monoclinic AlCu5 (P2/m) | DFT (PBEsol) | mass density: 8.068 g/cm³ | nearest-neighbor distance averaged over all atoms: 2.513 Å | a-axis lattice constant: 4.290 Å | lattice constant b: 2.674 Å | cell length c: 6.199 Å | ∠(a, c) of the conventional cell: 93.80 °
tetragonal Fe14CoPt (I4/mmm) | DFT (PBEsol) | mass density: 9.438 g/cm³ | nearest-neighbor distance averaged over all atoms: 2.430 Å | a-axis lattice constant: 5.667 Å | cell length c: 11.35 Å | ⟨d⟩ from the Pt site to its 8 NNs: 2.519 Å